Simulation summary

formula, symmetry, case, method, remark, result
Zr7Sc, No. 71, -, SOGGA, -, electronic DOS in a window of about ±0.4 eV centered on the Fermi energy 1.095 states/eV per atom
W3Cr2Sc, No. 8, -, HSE06 hybrid DFT, -, electronic DOS in a window of about ±0.4 eV centered on the Fermi energy 0.533 states/eV per atom; mixing enthalpy with respect to C2/m ScCr5 and C2/m ScW5 -48.11 meV/atom
Mo3TiZr2N6, No. 149, "S atom occupying a N lattice site (S_N), substituted fraction x = 1/18", r2SCAN+D3(BJ)-ATM, "doubtful: the cells may differ in a second way, such as a distortion that only some of them made, so their differences needn't come from the stated change", substitution energy 1.14 eV
MgSc3Ir2, P4/mmm, -, HSE06 hybrid DFT, -, electronic DOS in a window of about ±0.2 eV centered on the Fermi energy 0.293 states/eV per atom
YLi2RbCl6, No. 148, "(11-20) facet, 13.0 Å thick", optB86b-vdW, doubtful: it includes the strain energy of another functional's geometry, surface energy σ 0.33 J/m^2
MnP-type rhodium monoarsenide, -, "(100) facet, 5.6 Å thick", HSE06 hybrid DFT, -, electronic DOS in a window of about ±0.2 eV centered on the Fermi energy 0.490 states/eV per atom
RuMgAs, No. 189, "(10-10) facet, 17.3 Å thick", HSE12, -, work function 4.04 eV
InSiO3, No. 162, "(11-20) facet, 4.8 Å thick", HISS, -, calculated lowest direct band-gap energy E_dir 4.510 eV
ScLa4, No. 139, "(101) facet, 3.6 Å thick", DFT (PBEsol), -, work function 2.99 eV
NaTi5Se8, C2/m, "neutral Na interstitial, 28-atom cell, from the pure elements", r2SCAN meta-GGA, -, ΔEf -0.50 eV
Cr2Y2CSi2, No. 12, "(100) facet, 4.3 Å thick", DFT (PBEsol), -, surface energy σ 2.59 J/m^2
HfBaSe3, No. 63, "(001) facet, 5.2 Å thick", DFT (PBEsol), -, surface energy σ 0.34 J/m^2
PtSrBaO3, No. 12, "(100) facet, 6.5 Å thick", AM05, -, CBM depth below vacuum 1.34 eV
YHfPt4Ga2, P-6m2, "(11-20) surface, 4.3 Å film", HISS, doubtful: it includes the strain energy of another functional's geometry, surface energy σ 1.68 J/m^2
Al6MoZr, No. 123, "neutral interstitial O atom (O_i), periodic cell with 32 atoms", r2SCAN meta-GGA, -, largest displacement of a host atom 0.150 Å
Hf2ZrFe9, R-3m, -, r2SCAN meta-GGA, -, lattice parameter along the a axis 4.946 Å; c lattice constant 23.87 Å